Simulation summary

According to B3LYP-D4/C-PCM with no outer waters, aqueous [TeO(C2H4NO2)(OH)4]⁻ (octahedral, singlet, ligand bound by 1 amine N; ligand, in any protonation state: glycinate) has a Te–N(amine) distance of 2.269 Å, a bond length R(Te–O_oxo) of 1.858 Å, a minimum Te–OH bond distance of 1.955 Å and a longest Te–O(hydroxide) bond length of 2.001 Å.